| compound | system | theory | mean bond length from Ca to the ligand's carboxyl O [Å] | mean bond length from Ca to hydroxide [Å] | mean bond length from Ca to water [Å] | number of hydrogen bonds donated to the outer waters | number of hydrogen bonds accepted from the outer waters |
|---|---|---|---|---|---|---|---|
| monoanion [Ca(C2O4)(OH)(H2O)5]⁻ in water solution | pentagonal bipyramidal, singlet, ligand bound by 1 carboxyl O; ligand, in any protonation state: oxalate | B3LYP-D4/C-PCM with 12 explicit outer waters | 2.469 | 2.277 | 2.487 | 7 | 8 |